First-principles data

adsorbed cyclo-C(CH2CH3)CH2CH2CH2CH on the (211) surface of iridium
functional: optB88-vdW//rev-vdW-DF2
remark: the same calculation in rev-vdW-DF2 missed its lab check on binding energies
Gibbs free energy change on adsorption (harmonic) at 200 °C and 10 Pa: -0.98 eV
Gibbs free energy change on adsorption (harmonic) at 300 °C and 10 Pa: -0.69 eV
Gibbs free energy change on adsorption (harmonic) at 400 °C and 10 Pa: -0.41 eV

MoOF adsorbed on the Mo(321) surface
functional: RPBE//rev-vdW-DF2
remark: the same calculation in rev-vdW-DF2 missed its lab check on binding energies
Gibbs free energy change on adsorption (harmonic) at 200 °C and 10 Pa: -3.62 eV
Gibbs free energy change on adsorption (harmonic) at 300 °C and 10 Pa: -3.33 eV
Gibbs free energy change on adsorption (harmonic) at 400 °C and 10 Pa: -3.03 eV

H2 adsorbed on Si-terminated HfSi(210) (axes b < c < a)
functional: optB88-vdW//rev-vdW-DF2
remark: the same calculation in rev-vdW-DF2 missed its lab check on binding energies
Gibbs free energy change on adsorption (harmonic) at 200 °C and 10 Pa: 0.61 eV
Gibbs free energy change on adsorption (harmonic) at 300 °C and 10 Pa: 0.80 eV
Gibbs free energy change on adsorption (harmonic) at 400 °C and 10 Pa: 0.98 eV

NH3* on Al-terminated θ-CuAl2(001)
functional: RPBE//rev-vdW-DF2
remark: the same calculation in rev-vdW-DF2 missed its lab check on binding energies
Gibbs free energy change on adsorption (harmonic) at 200 °C and 10 Pa: 0.56 eV
Gibbs free energy change on adsorption (harmonic) at 300 °C and 10 Pa: 0.78 eV
Gibbs free energy change on adsorption (harmonic) at 400 °C and 10 Pa: 0.99 eV

SiF4 on Si-terminated RhSi(011) (MnP prototype, axes b < a < c)
functional: r2SCAN+rVV10//rev-vdW-DF2
remark: the same calculation in rev-vdW-DF2 missed its lab check on binding energies
Gibbs free energy change on adsorption (harmonic) at 200 °C and 10 Pa: 0.77 eV
Gibbs free energy change on adsorption (harmonic) at 300 °C and 10 Pa: 0.98 eV
Gibbs free energy change on adsorption (harmonic) at 400 °C and 10 Pa: 1.18 eV

SiHF3 adsorbed on Si-terminated C49-TiSi2(021) (axes a < c < b)
functional: optB88-vdW//rev-vdW-DF2
remark: the same calculation in rev-vdW-DF2 missed its lab check on binding energies
Gibbs free energy change on adsorption (harmonic) at 200 °C and 10 Pa: 0.83 eV
Gibbs free energy change on adsorption (harmonic) at 300 °C and 10 Pa: 1.04 eV
Gibbs free energy change on adsorption (harmonic) at 400 °C and 10 Pa: 1.25 eV

Si3H8 on the Si-terminated (10-12) surface of TaSi2
functional: optB88-vdW//rev-vdW-DF2
remark: the same calculation in rev-vdW-DF2 missed its lab check on binding energies; some starts fell apart, so it may be short-lived
Gibbs free energy change on adsorption (harmonic) at 200 °C and 10 Pa: 0.36 eV
Gibbs free energy change on adsorption (harmonic) at 300 °C and 10 Pa: 0.65 eV
Gibbs free energy change on adsorption (harmonic) at 400 °C and 10 Pa: 0.93 eV

Al(CH3)F2 adsorbed on W(110)
functional: rev-vdW-DF2
remark: this method missed its lab check on binding energies; some starts fell apart, so it may be short-lived
Gibbs free energy change on adsorption (harmonic) at 200 °C and 10 Pa: -0.53 eV
Gibbs free energy change on adsorption (harmonic) at 300 °C and 10 Pa: -0.27 eV
Gibbs free energy change on adsorption (harmonic) at 400 °C and 10 Pa: -0.01 eV

Si-terminated hexagonal MoSi2(10-11) with adsorbed C2H6
functional: r2SCAN+rVV10//rev-vdW-DF2
remark: the same calculation in rev-vdW-DF2 missed its lab check on binding energies
Gibbs free energy change on adsorption (harmonic) at 200 °C and 10 Pa: 0.70 eV
Gibbs free energy change on adsorption (harmonic) at 300 °C and 10 Pa: 0.88 eV
Gibbs free energy change on adsorption (harmonic) at 400 °C and 10 Pa: 1.06 eV

HCN* on γ-TiAl(110) with Al termination
functional: rev-vdW-DF2
remark: this method missed its lab check on binding energies
Gibbs free energy change on adsorption (harmonic) at 200 °C and 10 Pa: -1.28 eV
Gibbs free energy change on adsorption (harmonic) at 300 °C and 10 Pa: -1.03 eV
Gibbs free energy change on adsorption (harmonic) at 400 °C and 10 Pa: -0.77 eV

SiF4* on Co/Si-terminated CoSi(100)
functional: rev-vdW-DF2
remark: this method missed its lab check on binding energies
Gibbs free energy change on adsorption (harmonic) at 200 °C and 10 Pa: 0.84 eV
Gibbs free energy change on adsorption (harmonic) at 300 °C and 10 Pa: 1.05 eV
Gibbs free energy change on adsorption (harmonic) at 400 °C and 10 Pa: 1.25 eV

Si(CH3)3(N(C(CH3)(NCH(CH3)2))(CH(CH3)2)) adsorbed on Cu(111)
functional: r2SCAN+rVV10//rev-vdW-DF2
remark: the same calculation in rev-vdW-DF2 missed its lab check on binding energies
Gibbs free energy change on adsorption (harmonic) at 200 °C and 10 Pa: 0.27 eV
Gibbs free energy change on adsorption (harmonic) at 300 °C and 10 Pa: 0.55 eV
Gibbs free energy change on adsorption (harmonic) at 400 °C and 10 Pa: 0.82 eV